MnSbSe2I (space group C2/m) by DFT (PBE) → largest local spin magnetic moment μ<sub>spin</sub> 4.160 μB
Ni<sub>4</sub>PtCo<sub>2</sub>Fe (space group P-4m2), neutral antisite Co on the Fe sublattice, 32-atom simulation cell, with respect to the elemental phases by PET-OMat-S (machine-learned potential) → ΔE<sub>f</sub> 0.2 eV
Ta3W4 (space group R3), neutral W vacancy (site 2 of 2), 35-atom cell by WC → average DOS within approximately ±0.4 eV of the Fermi level 0.677 states/eV per atom
PtSnS<sub>2</sub>Se<sub>2</sub> (space group Pm), Bi substituting for Se (next to 1 Pt and 2 Sn), 1 out of 8 by PBE+D3(BJ) → substitution energy 1.2 eV
pyrite palladium diselenide, (100) face, 6.3 Å slab by DFT (r2SCAN) → surface energy 0.2 J/m²
WO<sub>3</sub> (tungsten trioxide) (space group Pm-3m), N substituting for O, 1 out of 24 by PBE+rVV10L → computed electronic gap between occupied and empty levels 0.000 eV
GeSi<sub>5</sub> (space group Imm2), (100) face, hydrogen-terminated film, 3.9 Å thick by DFT (PBEsol) → ionisation energy 5.0 eV
CuPt-type In<sub>0.5</sub>Ga<sub>0.5</sub>As, (11-20) face, 8.4 Å slab by DFT (PBEsol) → ionisation energy 5.0 eV
ReAg2Cl6 (space group R-3), neutral Ag vacancy, 36-atom cell by rev-vdW-DF2 → total magnetization of the cell 11 μB, largest local spin magnetic moment μ<sub>spin</sub> 2.078 μB
Ga2AlInO6 (space group R3) by DFT (PBE) → average volume per atom 10 Å3/atom
zincblende boron phosphide (space group F-43m), (110) face, 16.1 Å slab by DFT (PBE) → computed VBM–CBM gap 0.4 eV [measured: bulk BP (zinc blende, F-43m): band gap = 2.0 eV]
Rb<sub>3</sub>Cl<sub>2</sub>Br (space group P-6m2), Se substituting for Br, 1 out of 4 by PET-OMat-S+D3(BJ) (machine-learned potential) → substitution energy 3.0 eV
ReMo<sub>2</sub>TaS<sub>8</sub> (space group Imm2) by MACE-MPA-0 (machine-learned potential) (remark: doubtful: it includes the strain energy of another functional's geometry) → formation energy from the elements -0.8 eV/atom
NiCr<sub>3</sub>Sb<sub>4</sub> (space group P-3m1) by DFT (LDA) → average DOS within approximately ±0.4 eV of the Fermi level 0.752 states/eV per atom, degree of spin polarisation around E<sub>F</sub> 1.66 %, largest local spin magnetic moment μ<sub>spin</sub> 2.413 μB
W3S5Te (space group Cm) by HSE06@PBE → computed VBM–CBM gap 1.3 eV
Al<sub>2</sub>BAs<sub>3</sub> (space group P3m1), Si substituting for As (next to 1 B), 1 out of 12 by DFT (PBEsol) → lattice constant a 3.779 Å, c lattice constant 9.565 Å, mean distance between the dopant and the closest atom 1.995 Å, change in cell volume per atom -0.572 %
TaNbN2 (space group Pmm2) by DFT (PBEsol) → average DOS within approximately ±0.4 eV of the Fermi level 0.095 states/eV per atom
CdFeNa<sub>2</sub>As<sub>2</sub> (space group P-4m2) by DFT (PBEsol) → net magnetization 0.6 Bohr magnetons per atom
Ga<sub>2</sub>Sc (space group Fd-3m) by DFT (PBEsol) → computed VBM–CBM gap 0.0 eV
NbGe2 (space group P6222), (0001) surface, 11.4 Å film by DFT (PBE) → mean nearest-neighbour distance 2.635 Å, slab thickness d between the centres of the outermost atoms 9.421 Å, minimum interatomic distance 2.587 Å
Cd<sub>2</sub>BaSb<sub>2</sub> (space group P-3m1), (11-20) face, 4.9 Å slab by DFT (PBE) → electron affinity 3.0 eV
A15 Nb3Al (space group Pm-3n), neutral Al vacancy, 32-atom cell by DFT (r2SCAN) → average outward displacement of the defect's nearest neighbors 0.013 Å, greatest distance moved by any host atom 0.019 Å
SnS<sub>2</sub> (tin disulfide) (space group I-42d) by r2SCAN+rVV10 (remark: doubtful: it relaxed to a cell whose proportions differ from the given one's by over 8%) → average volume per atom 27 Å3/atom
Co2Ta5NbS12 (space group P321) by DFT (PBEsol) → average DOS within approximately ±0.4 eV of the Fermi level 0.483 states/eV per atom, mixing energy relative to CoTa<sub>3</sub>S<sub>6</sub> and CoNb<sub>3</sub>S<sub>6</sub> in the P6322 structure -1.275 meV per atom